{"compound": "two-atom system of uncharged Al and Ti in free space", "system": "lowest-energy state found, with respect to the isolated atoms", "method": "scalar-relativistic PBE0", "remark": "not checked against measurements", "interaction energy (1.6 Å apart) [eV]": 5.631, "interaction energy (1.8 Å apart) [eV]": 2.172, "interaction energy (2 Å apart) [eV]": 0.017, "interaction energy (2.2 Å apart) [eV]": -1.020}
{"compound": "two-atom system of uncharged Y and Sn in free space", "system": "lowest-energy state found, with respect to the isolated atoms", "method": "scalar-relativistic CCSD(T)", "remark": "not checked against measurements", "interaction energy (1.5 Å apart) [eV]": 34.10, "interaction energy (1.6 Å apart) [eV]": 23.04, "interaction energy (1.8 Å apart) [eV]": 10.08, "interaction energy (2 Å apart) [eV]": 3.791, "interaction energy (2.2 Å apart) [eV]": 0.758, "interaction energy (2.4 Å apart) [eV]": -0.698}